DFT results

| Crystal | Symmetry | Method | Total magnetic moment per atom [μ_B/atom] |
|---|---|---|---|
| Fe3Au5 | Cmmm | r2SCAN | 1.2 |
| Ag2MnWO6 | R3 | PBEsol | 0.3 |